DFT results

a-InGaZnO₄ (cooling rate 270 K/ps), O atom (of a hydroxyl; neighbours In at 2.15 Å (which has 5 O), In at 2.18 Å (6 O), In at 2.43 Å (7 O); H at 0.978 Å; 0.98 Å from the defect) at interstitial H (charge +1; as a hydroxyl; nearest metals In at 2.6 Å, In at 2.7 Å, In at 2.8 Å, Ga at 2.8 Å and Zn at 2.9 Å)
functional: HSE06 ΔSCF on r2SCAN geometries
remark: a learned potential made the glass; includes a lasting rearrangement of the glass; without the cell's charged background, about 0.2 eV higher per unit of positive charge
core-level O 1s binding-energy shift (relative to its element's mean in the defect-free film): 1.42 eV